Computed values

Calculations on the (001) surface of Ti2Nb2N3 [Pmma] with r2SCAN yield a vacuum work function of 2.98 eV. Calculations on orthorhombic Ga₃BO₆ [Pnma, No. 62] with r2SCANh yield a calculated minimum vertical gap between the valence and conduction bands of 4.88 eV, a bandgap calculated with spin–orbit coupling (SOC) of 4.78 eV, a ρ of 5.77 g/cm^3 and an E_hull (compound itself excluded from the hull) of 23 meV atom⁻¹. With r2SCAN, we obtain for RePt3 [R-3m] an enthalpy of formation of -0.07 eV atom⁻¹. Calculations on triclinic magnesium tantalum oxide Mg₅Ta₄O₁₅ [P1, No. 1] with r2SCAN yield a modulus of rigidity (G) of 100 GPa and a Young's modulus (Y) of 251 GPa. Calculations on orthorhombic magnesium cadmium sulfide Mg₂CdS₃ [Cmc2₁, No. 36] with r2SCAN yield a bulk modulus B_0 of 60 GPa. Calculations on orthorhombic intermetallic NiCu₄Zn [Cmmm, No. 65] with r2SCAN yield a modulus of rigidity (G) of 61 GPa and a Young's modulus (Y) of 164 GPa. Calculations on monoclinic IrSiAsP [P2₁/c, No. 14] with r2SCAN yield a calculated minimum vertical gap between the valence and conduction bands of 1.27 eV. Calculations on orthorhombic praseodymium palladium titanium oxide Pr₂PdTiO₇ [Imma, No. 74] with PBEsol yield a ρ of 6.54 g/cm^3.